Simulation summary

At the PBEsol level, a sheet of ScSbSeTe2 shows an average nearest-neighbor distance of 2.829 Å, a distance between the outermost atomic planes of 6.950 Å, an a-axis lattice constant of 4.035 Å, a cell parameter along the b axis of 7.094 Å and an avg. NN distance at the Sc site (6 neighbors) of 2.848 Å.